DFT results

Compound	Space group	Case	Theory	Remark	Result	experimental value
L13 Pt3Cu	-	-	rSCAN	-	E_form -0.14 eV atom⁻¹	-
La3Zn2Ga	Cmmm	-	GGA-PBEsol	-	E_form -0.37 eV atom⁻¹	-
AgRhS2	P-3m1	on the lattice of NaRhS2	r²SCANh	-	calculated minimum direct energy gap 1.256 eV	-
MgO	Pm-3m	-	HSE	-	calculated bandgap 4.16 eV	MgO (Fm-3m): band gap = 7.8 eV (direct)
Y2HfTiN2O4	C2	-	GGA-PBEsol	-	bulk elastic modulus 188 GPa	-
rutile MgF2	P4_2/mnm	[001], [110] shear strain component = +3%	PET-MAD-S 1.6 (machine-learned potential)	-	elastic strain energy 1.806 meV/atom; shearing stress 1.777 GPa	-
PbGe2	Cm	-	GGA-PBEsol	-	DOS near EF (about ±0.4 eV) 0.137 states/eV per atom	-
1T-VSe2	-	-1% uniaxial deformation along [0001]	rVV10	without LO-TO splitting	ω_max(Γ) 307 1/cm	-
KGeSb	P6_3mc	-	HISS	-	calculated minimum direct energy gap 1.060 eV; reciprocal of the direction-averaged inverse hole effective mass 0.319 m_0	-
LaYBi2	R-3m	-	rev-vdW-DF2	-	DOS near EF (about ±0.2 eV) 0.151 states/eV per atom; ⟨vF⟩ 5.476 10⁵ m/s	-
K2ZnSnTe4	I-42m	-	r²SCAN	-	E_form -0.78 eV atom⁻¹	-
Sc5InAlN7	R3m	-	GGA-PBEsol	doubtful	direction-averaged optical dielectric constant 9.810; mean phonon thermal conductivity κph at a temperature of 300 K 11.59 W/m·K; lattice contribution to the thermal conductivity normal to the c axis at 300 K 13.09 W/m·K; lattice thermal conductivity κL along c at 300 K 8.582 W/m·K; average κL at 300 K (isotopically pure) 11.60 W/m·K; static refractive index n(0) averaged over directions 3.132	-